(110)-oriented orthorhombic LaNiSi₂ surface [Cmcm] by r2SCAN meta-GGA -> adsorption energy of intact CH₄ (r²SCAN) -0.19 eV, EFS(CH₄ dissociation, adjacent fragments, r²SCAN) 0.07 eV
monoclinic aluminium niobate by r2SCAN meta-GGA -> density 4.33 g/cc, decomposition energy ΔEd (compound minus competing phases) -27 meV/atom, cohesion energy 6.66 eV atom⁻¹
hexagonal zinc(II) oxide (ZnO) [P6₃mc] by HSE06 hybrid DFT -> volume 12 Å³ per atom
hexagonal EuF₆Th [P-6m2] by r2SCAN meta-GGA -> density 7.53 g/cc, decomposition energy ΔEd (compound minus competing phases) 28 meV/atom, cohesion energy 5.95 eV atom⁻¹, DOS at the Fermi level 1.00 per eV per atom
(100)-oriented rocksalt lanthanum monosulfide surface [Fm-3m] by r2SCAN+rVV10 -> surface energy 0.8 J/m2
orthorhombic Ga₂SiZr₅ [Cmcm] by r2SCAN meta-GGA -> volume 20 Å³ per atom
BaAlSiH [P3m1], (01-11) surface by r2SCAN+rVV10 (remark: may be polar) -> surface energy 1.0 J/m2
monoclinic BaP₃ [C2/m] by r2SCAN+rVV10 -> formation energy per atom -0.8 eV atom⁻¹
α-diplatinum silicide by r2SCAN+rVV10 -> formation energy per atom -0.8 eV atom⁻¹ [expt.: formation enthalpy = -213 kJ/mol (298 K)]
PbMoO4 [P213] by r2SCAN meta-GGA -> magnetization M 0.0 μ_B/atom
GaAs doped to 10^19.15 cm⁻³ with zinc and grown at 950 °C with the anion chemical potential a fraction 0.5 of the way from the anion-poor to the anion-rich limit by HSE (33% exact exchange) defect energies in mass action -> common logarithm of the number of holes per cubic centimeter 19.15, compensating charge density (log10 of the value in cm⁻³) 14.5, log₁₀(solubility/cm⁻³) 20.17, thermodynamic supersaturation -0.519 eV
La2AgAu [Fm-3m], (211) surface by DFT (PBE) -> workfunction 2.9 eV
(111)-oriented cubic AuCu₆Rh surface [Fm-3m] by RPBE -> final-state energy EFS for CH₄ dissociation (adjacent fragments, RPBE) 0.62 eV
anosovite-type tantalum(V) nitride by HSE06 hybrid DFT -> calculated lowest direct bandgap 2.48 eV
tetragonal CdCu₂I₄ [I-42m] by r2SCAN+rVV10 -> density 5.53 g/cc, decomposition energy ΔEd (compound minus competing phases) 29 meV/atom, cohesion energy 2.59 eV atom⁻¹
tetragonal CNb₂Si₂Th [P4/mmm] by r2SCAN meta-GGA -> density 7.79 g/cc, decomposition energy ΔEd (compound minus competing phases) 35 meV/atom, cohesion energy 6.63 eV atom⁻¹, DOS at the Fermi level 0.55 per eV per atom